Computed values

DFT (r2SCAN) gives an O atom (bonded to 1 In, 2 Ga and 1 Zn; 3.40 Å from the defect) at interstitial H (charge -1; as H on metal; nearest metals Ga at 1.7 Å, Zn at 1.8 Å, Zn at 2.6 Å, In at 3.0 Å and Ga at 3.1 Å) in a-InGaZnO4 obtained at a quenching rate of 270 K ps⁻¹ (remark: not checked against measurements; a learned potential made the glass; usually not the lowest form at this charge; without the cell's charged background, about 0.2 eV higher per unit of positive charge; with the core hole its sign may differ) an O 1s XPS binding energy shift (initial-state approximation) referenced to the mean of all O sites in the defect-free film of 0.60 eV and an O 1s binding energy shift in the initial-state approximation, relative to the same atom without the defect of 0.03 eV.